We ran r2SCAN+rVV10 on monoclinic C₁₂H₈N₄NiO₂ [P2₁/c] and found that its electron effective mass is 4.40 mₑ.
When rhombohedral SrCuZn₂ [R3m] is calculated with DFT (r2SCAN), the modulus of elasticity in shear is 23.0 GPa, the E is 60.2 GPa, the Poisson ratio (ν) is 0.31, the ρ_calc is 5.41 g/cm³, the bulk modulus −V(∂P/∂V) is 50.3 GPa and the universal anisotropy factor AU is 3.3.
When cubic ScMgPt₂ [Fm3̄m] is calculated with DFT (r2SCAN), the unscreened Drude plasma energy is 7.56 eV, the lowest plasmon energy is 11.65 eV, the Q_LSP (−ε′/ε″) at 633 nm is 2.3, the solar absorptance of an opaque sample is 25 %, the luminous transmittance of a 10 nm thick film is 56 % and the average interband ε₂ between 800 and 2500 nm is 16.
When orthorhombic Zr₂Al₃ [Fdd2] is calculated with DFT (r2SCAN), the C44 is 77.7 GPa, the C55 is 84.7 GPa and the C66 is 55.4 GPa.
When triclinic CrNb₃Se₆ [P1] is calculated with hybrid DFT (HSE06), the calculated direct gap Eg^dir is 0.44 eV.
When triclinic MgV₂O₄ [P1̄] is calculated with r2SCAN+U, the hole mass 11° off [11̄0] is 1.8 mₑ, the mh* (16° from c*) is 12 mₑ and the hole mass 29° off [111̄] is 31 mₑ.
We ran DFT (r2SCAN) on tetragonal HfPd₄Al₅ [P4/mmm] and found that its width of the hyperbolic region is 0.00 eV and its average interband ε₂ between 800 and 2500 nm is 36.
When monoclinic Ni₅Rh₂ [C2/c] is calculated with DFT (r2SCAN), the net magnetization is 0.87 T and the degree of spin polarisation at the Fermi energy is -78 %.
When Ba6Bi3O [Cmc21] is calculated with r2SCAN+rVV10, the C11 is 34.0 GPa, the C12 is 15.6 GPa, the C13 is 16.4 GPa, the C22 is 35.3 GPa, the C23 is 16.7 GPa and the C33 is 40.3 GPa.
We ran DFT (r2SCAN) on orthorhombic SrPdCuZn₂ [Imm2] and found that its N_4d(EF) of Sr in states/(eV·Sr atom) is 0.57, its N_4d(EF) of Pd in states/(eV·Pd atom) is 0.16, its N_3d(EF) of Cu in states/(eV·Cu atom) is 0.093 and its N_3d(EF) of Zn in states/(eV·Zn atom) is 0.008.
When monoclinic tripotassium hydrogen diselenate [C2/c] is calculated with DFT (r2SCAN), the K 3p electron count per atom (filled states) is 6.0, the VBM-referenced center of mass of the occupied K 3p partial DOS is -10.72 eV, the H 1s electron count per atom (filled states) is 0.4, the VBM-referenced center of mass of the occupied H 1s partial DOS is -6.82 eV, the Se 4p electron count per atom (filled states) is 1.4 and the VBM-referenced center of mass of the occupied Se 4p partial DOS is -4.87 eV.
When tetragonal Y₂Ru₃IrGe₄ [P4̄m2] is calculated with DFT (r2SCAN), the Ru–Ge nearest-neighbor distance is 2.42 Å, the Ir–Ge nearest-neighbor distance is 2.44 Å and the Y–Ru nearest-neighbor distance is 3.23 Å.
We ran r2SCAN+rVV10 on BiNpCl6 [R-3] and found that its calculated E_gap is 1.77 eV.
We ran r2SCAN+rVV10 on hexagonal GdScH₂Cl₄ [P6̄m2] and found that its total magnetic moment per atom is 0.00 μB per atom.
When rhombohedral NiSnF₆ [R3̄] is calculated with r2SCAN+U, the total magnetic moment per atom is 0.00 μB per atom.
We ran DFT (r2SCAN) on monoclinic CaAu₈Zn₂ [C2/m] and found that its Re(ε) at 633 nm is -16 and its absorptive part ε2 of the complex permittivity for 633 nm light is 19.
When HgP2 [P43212] is calculated with DFT (r2SCAN), the cell volume per atom is 23.0 Å³ per atom.
When Ti5Ge2As2 [Cmce] is calculated with DFT (r2SCAN), the N_3d(EF) of Ti in states/(eV·Ti atom) is 0.54, the N_4s(EF) of Ge in states/(eV·Ge atom) is 0.004, the N_4p(EF) of Ge in states/(eV·Ge atom) is 0.046, the N_4s(EF) of As in states/(eV·As atom) is 0.002 and the N_4p(EF) of As in states/(eV·As atom) is 0.041.
We ran DFT (r2SCAN) on ZrCoPt2 [P4/mmm] and found that its EFG Vzz (Zr) is -2.49 ×10²¹ V/m², its zirconium electric field gradient (EFG) asymmetry parameter is 0.00, its size of the Zr NMR quadrupolar coupling CQ is 10.6 MHz, its highest Zr NQR frequency is 3.19 MHz, its EFG Vzz (Co) is 3.85 ×10²¹ V/m² and its cobalt electric field gradient (EFG) asymmetry parameter is 0.00.
We ran DFT (r2SCAN) on trigonal LiPuBe₂H₈ [P3̄] and found that its Be–H nearest-neighbor distance is 1.41 Å, its Li–H nearest-neighbor distance is 1.90 Å and its Pu–H nearest-neighbor distance is 2.27 Å.
We ran r2SCAN+rVV10 on triclinic KLiNp₂Cl₈ [P1̄] and found that its electron effective mass for density of states calculations is 17 mₑ, its conduction band effective density of states Nc at 300 K is 1.7e+21 cm⁻³, its splitting between the lowest CB and the next like-spin CB is 0.00 eV, its energy offset to the CBM of the other spin channel is 0.79 eV, its mh* is 7.7 mₑ and its mdh* is 5.6 mₑ.
When orthorhombic Ti₄Mo₃Rh [Pmmm] is calculated with DFT (r2SCAN), the interband contribution to ε2 at 0.5 eV is 91, the interband contribution to ε2 at 0.75 eV is 56, the interband contribution to ε2 at 1 eV is 40, the interband contribution to ε2 at 1.25 eV is 29, the interband contribution to ε2 at 1.5 eV is 26 and the interband contribution to ε2 at 2 eV is 22.
When monoclinic C₅H₆MnN₂O₆ [P2₁/c] is calculated with r2SCAN+U+rVV10, the maximum local spin magnetic moment μ_spin within a sphere is 4.24 μB and the stabilization energy of the best altermagnetic state over the best competing magnetic state is -0.1 meV per magnetic atom.
When monoclinic Na₂Zn₂TeO₆ [C2/m] is calculated with r2SCAN shifted to the HSE06 gap, the photon energy at which the direct absorption coefficient reaches 1 μm⁻¹ is 4.89 eV, the calculated absorption onset energy minus bandgap is 1.00 eV, the photon energy at which the direct absorption coefficient reaches 10 μm⁻¹ is 5.56 eV, the direct contribution to the absorption coefficient at 589 nm is 0.00 per μm and the ideal solar cell efficiency η (thickness L = 0.5 μm, direct absorption) is 0.0 %.